First-principles data

Formula; System; Theory; Effective coordination number of Hf; Mean bond length of Hf [Å]; Effective coordination number of Zn; Mean bond length of Zn [Å]; Effective coordination number of O; Mean bond length of O [Å]
zinc blende ZnO with Hf on 4.17% of the cation sites and compensating vacancies on 4.17% of the cation sites; stress-free, one quasi-random Zn44Hf2O48 cell; r2SCAN+rVV10; 4.4; 2.013; 4.0; 1.963; 3.8; 1.965